Calculated properties

| Formula | Symmetry | Functional | Result |
|---|---|---|---|
| B6C | #166 | DFT (r2SCAN) | average B vibrational frequency ωav 717 1/cm; average C vibrational frequency ωav 763 1/cm |
| Sc2GeSe | R-3m | DFT (r2SCAN) | average Sc vibrational frequency ωav 196 1/cm; average Ge vibrational frequency ωav 173 1/cm; average Se vibrational frequency ωav 143 1/cm |
| Zn4P6N12Te | #217 | DFT (r2SCAN) | average Zn vibrational frequency ωav 179 1/cm; average P vibrational frequency ωav 588 1/cm; average N vibrational frequency ωav 671 1/cm; average Te vibrational frequency ωav 126 1/cm |
| La3TiSb5 | #193 | r²SCAN+rVV10 | average La vibrational frequency ωav 102 1/cm; average Ti vibrational frequency ωav 186 1/cm; average Sb vibrational frequency ωav 109 1/cm |
| NbNiB | #63 | DFT (r2SCAN) | average Nb vibrational frequency ωav 217 1/cm; average Ni vibrational frequency ωav 176 1/cm; average B vibrational frequency ωav 606 1/cm |
| SnGe4O9 | #5 | DFT (r2SCAN) | average Sn vibrational frequency ωav 95 1/cm; average Ge vibrational frequency ωav 292 1/cm; average O vibrational frequency ωav 479 1/cm |
| ZnGa2O4 | Imma | DFT (r2SCAN) | average Zn vibrational frequency ωav 197 1/cm; average Ga vibrational frequency ωav 239 1/cm; average O vibrational frequency ωav 469 1/cm |
| Ba3Fe2TiO9 | #186 | r²SCAN+U | average Ba vibrational frequency ωav 111 1/cm; average Fe vibrational frequency ωav 271 1/cm; average Ti vibrational frequency ωav 324 1/cm; average O vibrational frequency ωav 376 1/cm |
| Ba2PbB6O12 | R-3c | DFT (r2SCAN) | average Ba vibrational frequency ωav 95 1/cm; average Pb vibrational frequency ωav 80 1/cm; average B vibrational frequency ωav 905 1/cm; average O vibrational frequency ωav 503 1/cm |
| La2ScSbO7 | Imma | DFT (r2SCAN) | average La vibrational frequency ωav 135 1/cm; average Sc vibrational frequency ωav 269 1/cm; average Sb vibrational frequency ωav 240 1/cm; average O vibrational frequency ωav 408 1/cm |
| half-Heusler LuNiBi | #216 | DFT (r2SCAN) | average Lu vibrational frequency ωav 107 1/cm; average Ni vibrational frequency ωav 165 1/cm; average Bi vibrational frequency ωav 103 1/cm |
| BaCaMgSb2 | Cmc21 | r²SCAN+rVV10 | average Ba vibrational frequency ωav 76 1/cm; average Ca vibrational frequency ωav 161 1/cm; average Mg vibrational frequency ωav 217 1/cm; average Sb vibrational frequency ωav 99 1/cm |
| BaRhRuO6 | #149 | DFT (r2SCAN) | average Ba vibrational frequency ωav 85 1/cm; average Rh vibrational frequency ωav 256 1/cm; average Ru vibrational frequency ωav 256 1/cm; average O vibrational frequency ωav 425 1/cm |
| barium gallate (BaGa2O4) | #40 | DFT (r2SCAN) | average Ba vibrational frequency ωav 94 1/cm; average Ga vibrational frequency ωav 255 1/cm; average O vibrational frequency ωav 429 1/cm |
| BiRuO4 | #7 | DFT (r2SCAN) | average Bi vibrational frequency ωav 95 1/cm; average Ru vibrational frequency ωav 252 1/cm; average O vibrational frequency ωav 395 1/cm |
| SrGeIrO6 | #163 | DFT (r2SCAN) | average Sr vibrational frequency ωav 127 1/cm; average Ge vibrational frequency ωav 259 1/cm; average Ir vibrational frequency ωav 201 1/cm; average O vibrational frequency ωav 466 1/cm |